First-principles data

When a surface Hf atom (bonded to 6 O, and to F of the adsorbate; 2.7 Å below the adsorbate-free surface's top heavy atom; one of 2 alike) beside reacted hexafluorobutadiene (split into F (on Hf) and C4F5 (on O)) on hydroxylated monoclinic HfO2(-111), with 2.3 terminal OH, 2.3 bridging OH and 2.3 H2O per nm² (coverage 0.76 per nm²) is calculated with r2SCAN ΔSCF on r2SCAN+rVV10 geometries (remark: its lab check passed, but had no case like this; its calibration, in a metal, may not carry over; other products may be lower; less sure for a transition metal in a compound), the EB(Hf 4f7/2) (adsorbate-free surface E_vac = 0, calibrated to one experimental line) is 20.96 eV.